DFT results

## Cl-terminated Si(100)-(2×1), one Cl per dimer atom, etch step (*Ge)(*Si)(*SiCl)SiCl + Cl(g) → (*Si)(*SiCl)SiCl2 + *Ge• (Cl• breaking the Si-Ge back bond, from the Si side; Ge in place of one of the site's Si neighbours), simulation cell with a 1.18 nm² cross-section parallel to the surface
rev-vdW-DF2//r2SCAN+rVV10 results
remark: not checked against measurements; other bonds change too; without the halogen atom's spin-orbit coupling
reaction energy relative to the separated reactants: -1.58 eV

## bond cleavage in adsorbed SiI₂CH₃ yielding SiICH₃* + I* on the Mo/Si termination of tetragonal MoSi₂(110)
optB88-vdW//rev-vdW-DF2 results
remark: not checked against measurements
reaction energy with each species adsorbed separately: 0.16 eV

## non-crystalline La₂O₃, reaction La-O + HCl → La-Cl + H-O of one molecule with one La-O bond, at one representative 2.41 Å La–O bond, attacked La coordinated by 6 O, leaving O by 4 La at 95°, 98° and 110° to that bond
PBE0-D3(BJ) on r2SCAN+rVV10 geometries results
remark: the same calculation in r2SCAN+rVV10 missed its lab check on reaction energies; a learned potential made the glass; other bonds change too; the search is unsure in glasses with a metal; the molecule falls apart with no barrier; the attacked bond doesn't fully break
E(product) − E(empty glass) − E(free molecule): -1.73 eV

## monoclinic-phase WO₃(001) with no adsorbates, reaction InMe3 → InMe2* + Me* (dissociative adsorption), cell cross-section 1.08 nm² parallel to the surface
RPBE//r2SCAN+rVV10 results
remark: not checked against measurements
reaction energy from separated reactants to product: 1.20 eV

## decomposition of adsorbed Ir(CH₂CHCH)(CO)₃ to adsorbed Ir(CO)₃ and adsorbed CH₂CHCH on the Ir(100) surface
rev-vdW-DF2 results
remark: this method puts whole depositions too far uphill
reaction energy with each species adsorbed separately: -0.39 eV

## low-cristobalite SiO₂(101) with 4.9 single silanol groups per square nanometre, reaction O-SiHCl2* + OH → O-SiHCl(OH)* + Cl (ligand's substitution by a radical; following O-H* + SiHCl3 → O-SiHCl2* + HCl; the grafted Si is bonded to one O of the surface), cell cross-section 1.63 nm² parallel to the surface
HSE06-D3(BJ)//r2SCAN+rVV10 results
remark: not checked against measurements
ΔE_rxn from the separated reactants to the separated products: -1.06 eV
E_rxn with the gaseous product still adsorbed, relative to the separated reactants: -1.03 eV
E_des of the gaseous product: -0.02 eV

## cleavage of Zr(CH₃)₂* into Zr(CH₂)(CH₃)* + H* on a D0₂₃ ZrAl₃(110) slab terminated by Al
r2SCAN+rVV10//rev-vdW-DF2 results
remark: this method puts whole depositions too far uphill
reaction energy with each species adsorbed separately: 0.13 eV

## Ta(110) with a terrace F coverage of 0.8 nm⁻², etch step *TaF2 + *F → TaF3(g) (the Ta is an adatom, and takes F from the terrace), simulation cell with a 1.23 nm² cross-section parallel to the surface
r2SCAN+rVV10 results
remark: not checked against measurements; a structure isn't fully relaxed
E_rxn to the isolated products: 4.73 eV
desorption energy (E_des) of the gas-phase product: 3.86 eV
desorption energy of the gas-phase product from its most stable adsorbed configuration found: 3.97 eV